compound & space group & functional & onset of direct absorption at 1 per μm [eV] & computed onset above band gap [eV] & onset of direct absorption at 10 per μm [eV] & direct absorption at 589 nm [per μm] & efficiency of an ideal solar cell 0.5 μm thick by direct absorption [%] \\
\hline
RbAg$_{2}$FeF$_{8}$ & P$\bar{1}$ & r2SCAN+U shifted to the HSE06 gap & 2.92 & 0.19 & 3.70 & 0.00 & 5.0 \\
AsPS$_{4}$ & P$\bar{1}$ & r2SCAN+rVV10 shifted to the HSE06 gap & 3.19 & 0.08 & 3.46 & 0.00 & 2.8 \\
C$_{14}$H$_{18}$O$_{2}$ & P$\bar{1}$ & r2SCAN+rVV10 shifted to the HSE06 gap & 4.04 & 0.09 & 4.99 & 0.00 & 0.0 \\
KTP-type RbTiO(AsO$_{4}$) & - & r2SCAN shifted to the HSE06 gap & 4.86 & 0.02 & 4.95 & 0.00 & 0.0 \\
Ba$_{2}$LaPaO$_{6}$ & P2$_{1}$/c & r2SCAN shifted to the HSE06 gap+SOC & 5.86 & 0.93 & 6.56 & 0.00 & 0.0 \\
GaVO4 & C2/m & r2SCAN shifted to the HSE06 gap & 3.84 & 0.13 & 3.99 & 0.00 & 0.2 \\
CaZnOSe & Pca2$_{1}$ & r2SCAN shifted to the HSE06 gap & 3.15 & 0.10 & 4.08 & 0.00 & 3.2 \\
Rb$_{2}$LaGaO$_{4}$ & I$\bar{4}$ & r2SCAN shifted to the HSE06 gap & 5.03 & 0.53 & 5.70 & 0.00 & 0.0 \\
CsMgCl3 & P63/mmc & r2SCAN+rVV10 shifted to the HSE06 gap & 7.05 & 0.24 & 7.79 & 0.00 & 0.0 \\
C$_{32}$H$_{20}$Cu$_{2}$Mo$_{4}$N$_{4}$O$_{17}$ & P$\bar{1}$ & r2SCAN+rVV10 shifted to the HSE06 gap & 3.77 & 0.46 & 4.42 & 0.00 & 0.6 \\
TlNiAlF$_{6}$ & P312 & r2SCAN+U shifted to the HSE06 gap & 6.01 & 0.20 & 6.65 & 0.00 & 0.0 \\
CaLaMnNbO6 & Pc & r2SCAN+U shifted to the HSE06 gap & 3.92 & 0.01 & 4.66 & 0.00 & 0.1 \\